Simulation summary

Compound  Case  Method  Remark  Result
zincblende GeSi  Co_{Si} center, Δμ_i = 0 for all elements, relative to the elemental phases  HSE06  a hybrid suits this metal reservoir poorly; not checked against measurements  ΔH_f (E_F = E_VBM + E_g/2) 1.53 eV; lowest-formation-energy charge state at midgap -1 e; formation energy in the 0 charge state with the Fermi level at the valence band maximum 1.72 eV; formation energy in the -1 charge state with the Fermi level at the valence band maximum 2.08 eV; formation energy in the -2 charge state with the Fermi level at the valence band maximum 2.87 eV
low-density a-InGaZnO4 (ρ = 5.24 g/cm³)  O atom (neighbours Ga at 1.82 Å (which has 4 O), Ga at 1.91 Å (4 O), Ga at 1.92 Å (4 O); 1.84 Å from the defect) at an O vacancy (charge +2; the missing O was bonded to 1 In and 2 Ga; nearest metals Ga at 1.9 Å, Ga at 2.2 Å, In at 2.7 Å, Ga at 3.2 Å and Zn at 3.5 Å)  HSE06 on r2SCAN geometries  such values missed their lab check; a learned potential made the glass  ¹⁷O quadrupole coupling constant (C_Q) 6.49 MHz; quadrupolar asymmetry parameter η_Q 0.15
clean (001) surface of silicon with 2×1 periodicity  reaction C2H2(g) → C2H2* (addition to dangling bonds; one C atom bonds to each site) at neighbouring atoms of two dimers in one row (bare Si and bare Si), 2.36 nm² slab cell  RPBE//r2SCAN+rVV10  not checked against measurements; a state with two lone dangling bonds may have a lower, spin-polarized form; other bonds change too  E_rxn (product vs. separated reactants) -2.08 eV
surface-hydroxylated m-HfO2(-111) (2.3 OH_t and 2.3 OH_br per nm²)  C atom (bonded to O and 2 C, and to O of the surface) of intact adsorbed hexafluoroacetylacetone (enol), adsorbed at a surface density of 0.76 × 10¹⁴ per cm²  r2SCAN+rVV10  at best metastable, as a reacted form is lower; a bond of the surface opens  C–O bond length 1.43 Å; smallest bonded C–C distance 1.51 Å; longest C–C bond length 1.56 Å; adsorbate–surface C–O bond length 1.38 Å; z − z(top heavy atom of the adsorbate-free surface) 0.8 Å
decomposition of adsorbed Ni(CH2CHCH2)2 to adsorbed Ni(CH2CHCH2) and adsorbed CH2CHCH2 on the Ni(111) surface  -  r2SCAN+rVV10//rev-vdW-DF2  this method puts whole depositions too far uphill  ΔE of reaction with adsorbates at infinite separation -0.11 eV
amorphous hydrogenated silicon carbide (a-SiC:H) containing 42 at.% hydrogen (Si40C44H60 model)  one H2 molecule, bottleneck aperture in one simulation box, ringed by 12 Si and 12 C atoms, centered 1.54 Å from the closest atom of the empty glass, 1.50 Å H-to-H closest contact  r2SCAN on r2SCAN+rVV10 geometries  not checked against measurements; the glass is a bond-switching model  energy barrier for permeation from the gas phase to the highest saddle point on the most favourable path through the glass 0.93 eV; E_a for diffusion (highest transition state on the easiest route through the glass vs. the most stable site) 0.85 eV
the third transition state in the aqueous cleavage of the Si-O bond of Si(OSiH3)F2-OSiH3 (a cluster model of SiO2) by HF  2 further explicit waters, etchant at 1 mol/L, associative path; at this point: Si-O breaks  ωB97M-V/SMD//B3LYP-D4  -  Wiberg bond index (WBI) for the Si-O bond to the departing group 0.22; charge of the central Si in Knizia's intrinsic atomic orbital scheme 2.07 e; IAO partial charge of the leaving oxygen atom -0.87 e
SiH3(NiPr2) on clean Co(0001)  not dissociated, surface concentration 1.19E14 cm-2  r2SCAN+rVV10  at best metastable, as a reacted form is lower in r2SCAN+rVV10  surface deformation energy 0.01 eV; adsorbate preparation energy 0.14 eV; interaction energy between the distorted adsorbate and distorted surface -1.00 eV; E_ads,nl (nonlocal dispersion part of the adsorption energy) -0.64 eV
tetragonal (P42/nmc) Hf0.5Zr0.5O2 co-doped with 12.5 at.% In and 12.5 at.% Nb (cation basis)  unstressed, disorder represented by a single Hf12Zr12In4Nb4O64 quasirandom cell  r2SCAN+rVV10  not checked against measurements  minimum pseudocubic lattice parameter 5.067 Å; length of the middle pseudocubic axis 5.068 Å; largest of the three pseudocubic cell lengths 5.235 Å
methylated amorphous SiO2 (a model of SiOCH), with 2.8 Si-CH3 and 1.4 OH per nm², carrying the product of O-H* + Ru(dmbd)(CO)3 → O-Ru(CO)3(dmbd·H)*  reaction Ru(CO)3(dmbd·H)* + H2 → Ru(CO)2(dmbd·H)(H2)* + CO, 1.45 nm² cell  optB88-vdW//r2SCAN+rVV10  not checked against measurements; one patch of a glass that a learned potential made; the ligand could probably leave far faster unaided; the saddle may be that of another motion; the slab may have a lower form  reaction barrier from the adsorbed state 1.30 eV; transition-state energy relative to the separated reactants 1.20 eV
amorphous Si3N4 slab bearing 4.3 NH2 and 4.3 NH per square nanometer of surface  etch step (*N)3SiF + HCl(g) → (*N)2SiClF + *NH (HCl breaking the Si-N back bond), reacting Si: initial d(Si-F) = 1.61 Å, d(Si-N) = 1.74, 1.74, 1.75 Å, 1.74 Å bond broken, 1.16 nm² supercell  r2SCAN+rVV10  one patch of a glass that a learned potential made; one site of one small amorphous model; the saddle covers only a later part of the step; the surface is metastable, as it has a lower form; so low a frequency is only rough  lower limit of the transition-state imaginary vibrational frequency 156 cm⁻¹
bare W(110)  (diethylamino)trimethylsilane adsorbed, 1.13 nm² cell  transition-state theory on optB88-vdW//r2SCAN+rVV10  not checked against measurements  molecular desorption activation energy from the local Arrhenius slope at 250 °C 0.93 eV; log10 of the molecular desorption rate constant in s⁻¹ at 150 °C 7.9; log10 of the molecular desorption rate constant in s⁻¹ at 250 °C 10.0; log10 of the molecular desorption rate constant in s⁻¹ at 350 °C 11.5; log10 of the molecular desorption rate constant in s⁻¹ at 450 °C 12.5
amorphous oxide with a metal composition of In:Ga:Zn = 10:1:1  In atom (neighbours O at 2.15, 2.16, 2.17 and 2.17 Å; nearest metal In at 3.24 Å; 1.95 Å from the defect) with the most spin in its sphere at an O vacancy (charge +1; the missing O was bonded to 3 In; nearest metals In at 2.0 Å, In at 2.2 Å, In at 2.3 Å, In at 3.1 Å and In at 3.6 Å)  HSE06 on r2SCAN geometries  not checked against measurements; a learned potential made the glass; it may ionize in a larger cell; this method's Ga and In couplings were 30 to 70% too small in two measured radicals; the isotropic part lacks core polarization; this form is never the stable one in HSE06  isotropic hyperfine parameter a for In-115 2657 MHz; ¹¹⁵In hyperfine interaction along the principal axis of weakest coupling 2581 MHz; principal value of A(¹¹⁵In) with the second-largest magnitude 2588 MHz; strongest principal hyperfine coupling to the indium-115 nucleus 2802 MHz
an adlayer of tmeda on Si-terminated NiSi2(111)  1.15 nm² cell, tmeda: tetramethylethylenediamine  rev-vdW-DF2  -  work function for an areal density of 0.9 adsorbates per nm² 2.88 eV; mean atoms-in-molecules (Bader) net charge per adsorbate at 0.9 per square nanometre 0.01 e; work function for an areal density of 2.6 adsorbates per nm² 2.15 eV; mean atoms-in-molecules (Bader) net charge per adsorbate at 2.6 per square nanometre -0.06 e
SiF3* → SiF2* + F* on the Si-terminated Mo5Si3(110) surface  -  rev-vdW-DF2  -  r(F···Si) of the scissile bond in the transition structure 2.16 Å; ν_imag of the transition state (magnitude, slab frozen) 111 cm⁻¹; net charge on the adsorbate at the saddle point (Bader partitioning) -0.74 e; zero-point energy correction to the forward activation energy -0.03 eV
amorphous phase of MgSiO3  reaction Si-O + H2O → Si-OH + H-O of one molecule with one Si-O bond, at one 1.55 Å bond chosen for a low-energy saddle point, where the Si under attack has 4 O neighbours and the leaving O has 1 Si and 1 Mg, its other bond lying at 151° to this one  r2SCAN on r2SCAN+rVV10 geometries  the same calculation in r2SCAN+rVV10 missed its lab check on reaction energies; a learned potential made the glass; other bonds change too; the search is unsure in glasses with a metal; the attacked bond doesn't fully break  net reaction energy E_rxn (reference: molecule in vacuum and empty glass matrix, negative values favorable) -0.15 eV